[r²SCAN] ScZrSi3 (Pmmn): formation energy = -0.7 eV per atom
[r²SCAN+rVV10] RbTaOCl4 (Pmn2_1): formation energy = -2.2 eV per atom
[r²SCAN] Ag2HgI4 (Pmn21): formation energy = -0.3 eV per atom
[r²SCAN+rVV10] V2O5 (P4/n): formation energy = -2.5 eV per atom [experiment: V2O5 (Pmmn): formation enthalpy = -373 kcal/mol, or -2.31 eV/atom (298 K)]
[r²SCAN] BaC4O4 (I-4m2): formation energy = -1.2 eV per atom
[r²SCAN] Rb2TlI3 (P-3m1): formation energy = -1.4 eV per atom
[r²SCAN+rVV10] PtCuBe2 (P4/mmm): formation energy = -0.4 eV per atom
[r²SCAN+D4] Sc2O3 (R-3c): formation energy = -3.9 eV per atom [experiment: Sc2O3 (Ia-3): formation enthalpy = -1906.7 kJ/mol, or -3.9523 eV/atom (298 K)]
[r²SCAN] PtHgCd2 (I4/mmm): formation energy = -0.1 eV per atom
[r²SCAN] Zr3Nb2NiBi3 (P63/mcm): formation energy = -0.3 eV per atom
[r²SCAN] Li8SnO6 (R-3): formation energy = -2.0 eV per atom
[r²SCAN+rVV10] zircon-type TaBO4: formation energy = -3.0 eV per atom
[r²SCAN+D4] Ga4GeSiS4 (R3m): formation energy = -0.6 eV per atom
[r²SCAN] BaIr2BP (P4/mmm): formation energy = -0.8 eV per atom
[r²SCAN] HfTa10O25 (P-4m2): formation energy = -3.0 eV per atom
[r²SCAN+rVV10] CsScSnSe4 (Pm): formation energy = -1.3 eV per atom